Calculations on AgAl3 (C2/m) ((001)-plane biaxial strain: +0.8%) with DFT (PBEsol) yield a lattice parameter along the a axis of 18.66 Å, a b lattice parameter of 2.945 Å, a unit-cell parameter c of 4.807 Å, a ρ of 4.781 g cm⁻³, an average nearest-neighbor distance ⟨dNN⟩ of 2.751 Å and a minimum distance from Al to its nearest neighbors of 2.735 Å.

Calculations on W2VN3 (C2/m) with DFT (PBEsol) yield a lattice parameter along the a axis of 5.041 Å, a b lattice parameter of 9.793 Å, a unit-cell parameter c of 2.809 Å, a ρ of 13.27 g cm⁻³, an average nearest-neighbor distance ⟨dNN⟩ of 2.086 Å and a β angle of the conventional unit cell of 123.8 °.

With DFT (PBEsol), we obtain for Ba2TiSnO6 (P4/mmm) ((110)-plane biaxial strain: -2.25%) a lattice parameter along the a axis of 4.051 Å, a unit-cell parameter c of 7.915 Å, a ρ of 6.871 g cm⁻³, an average nearest-neighbor distance ⟨dNN⟩ of 2.144 Å, a minimum distance from Ti to its nearest neighbors of 1.907 Å and a maximum first-shell Ti–neighbour separation r_max of 2.026 Å.

Calculations on Ni2CuSn (Amm2) with DFT (PBE) yield a lattice parameter along the a axis of 4.294 Å, a b lattice parameter of 5.359 Å, a unit-cell parameter c of 9.350 Å, a ρ of 9.249 g cm⁻³, an average nearest-neighbor distance ⟨dNN⟩ of 2.577 Å and a minimum distance from Sn to its nearest neighbors of 2.637 Å.